Simulation summary

| crystal | symmetry | system | method | remark | surface energy [J/m²] |
|---|---|---|---|---|---|
| indium aluminum nitride (In4AlN5) | Cm | (010) facet, film 5.1 angstroms in thickness | DFT-r2SCAN | - | 1.7 |
| Y-Ru-Cu compound Y4RuCu3 | P4/mmm | (110) facet, film 9.6 angstroms in thickness | DFT-r2SCAN | - | 1.2 |
| CaPd2Sn | P63/mmc | (10-10) surface, 7.9 Å film | DFT-PBEsol | - | 1.3 |
| Cu-Al compound Cu3Al2 | R-3m | (10-11) facet, film 4.7 angstroms in thickness | PET-MAD-S 1.6 (machine-learned potential) | - | 1.5 |
| niobium cobalt germanide (NbCoGe) | F-43m | (110) facet, film 10.0 angstroms in thickness | HISS | doubtful: it includes the strain energy of another functional's geometry | 2.9 |
| Ca-In-Sn-Bi compound CaIn2SnBi2 | Pmc2_1 | (110) facet, film 12.7 angstroms in thickness | DFT-PBEsol | - | 0.5 |
| titanium antimonide (Ti3Sb) | Pm-3m | (111) facet, film 9.5 angstroms in thickness | DFT-r2SCAN | - | 1.4 |
| Ti-Ta-W compound TiTaW | P3m1 | (11-20) facet, film 9.0 angstroms in thickness | r2SCAN+D3(BJ) | - | 3.0 |
| Hf4C2AsTe | P-6m2 | (11-20) facet, film 8.6 angstroms in thickness | HSE12s | doubtful: it includes the strain energy of another functional's geometry | 2.0 |
| Mg2GaGe | P21/m | (010) surface, 6.0 Å film | DFT-PBEsol | - | 0.8 |
| monoclinic V6C5 | C2/m | (110) facet, film 4.2 angstroms in thickness | DFT-HSE06 | doubtful: it includes the strain energy of another functional's geometry | 3.2 |
| Cu2GeSSe2 | Cmc2_1 | (100) facet, film 5.8 angstroms in thickness | vdW-DF2 | doubtful: it includes the strain energy of another functional's geometry | 0.2 |
| RaCoO6At | P312 | (11-20) surface, 10.4 Å film | DFT-HSE06 | - | 0.9 |
| PbSnSTe | P2_1/m | (010) facet, film 8.6 angstroms in thickness | DFT-r2SCAN | - | 0.2 |
| In2Ga2BAs5 | Cm | (010) facet, film 5.9 angstroms in thickness | DFT-HSE06 | - | 0.6 |
| Co4Pt5Ni | P4/mmm | (110) surface, 5.7 Å film | DFT-HSE06 | doubtful: it includes the strain energy of another functional's geometry | 1.8 |
| Cs2N3Br | P4/mbm | (100) facet, film 12.5 angstroms in thickness | HSEsol | doubtful: it includes the strain energy of another functional's geometry | 0.2 |
| Sr-Rh compound SrRh2 | P6_3/mmc | (10-10) facet, film 4.7 angstroms in thickness | DFT-PBEsol | - | 1.2 |
| VO2 | P-1 | (100) surface, 4.6 Å film | DFT-PBEsol | - | 1.1 |
| Sr-Ag-Al compound SrAg2Al2 | I4/mmm | (100) facet, film 4.3 angstroms in thickness | SCAN+rVV10 | doubtful: it includes the strain energy of another functional's geometry | 1.1 |
| MgAu2Ga | P63/mmc | (10-10) surface, 11.4 Å film | r2SCAN+SOC | doubtful: it includes the strain energy of another functional's geometry | 1.3 |
| Sr-Pd-Cu compound Sr3PdCu | P2_1/m | (100) facet, film 14.1 angstroms in thickness | r2SCAN+rVV10 | - | 0.6 |
| SnSTe | Imma | (110) facet, film 5.5 angstroms in thickness | DFT-HSE06 | doubtful: it includes the strain energy of another functional's geometry | 0.2 |
| yttrium copper phosphide (YCu3P2) | P-3m1 | (11-20) facet, film 5.9 angstroms in thickness | DFT-r2SCAN | - | 1.2 |
| Cd3Hg2S4Se | I-4m2 | (100) facet, film 8.3 angstroms in thickness | PET-MAD-S 1.6+D3(BJ) (machine-learned potential) | - | 0.5 |
| Ca2W2N5 | C2/m | (001) surface, 11.4 Å film | DFT-PBEsol | - | 0.8 |
| indium(III) telluride (In2Te3) | R-3c | (0001) facet, film 10.0 angstroms in thickness | DFT-HSE06 | doubtful: it includes the strain energy of another functional's geometry | 0.0 |
| potassium vanadium bromide (K2VBr6) | Fm-3m | (111) facet, film 11.7 angstroms in thickness | BEEF-vdW | doubtful: it includes the strain energy of another functional's geometry | 0.1 |
| ZrNi5B2 | Immm | (100) surface, 8.4 Å film | PET-OMat-S (machine-learned potential) | - | 2.3 |
| NaInSe2 | R-3m | (11-20) surface, 6.0 Å film | LAK | doubtful: it includes the strain energy of another functional's geometry | 0.5 |
| MgRh2 | P63/mmc | (10-10) surface, 8.8 Å film | DFT-HSE06 | doubtful: it includes the strain energy of another functional's geometry | 1.7 |
| cesium lithium lead selenide (CsLiPbSe2) | C2/m | (100) facet, film 7.6 angstroms in thickness | HSE03+SOC | doubtful: it includes the strain energy of another functional's geometry | 0.0 |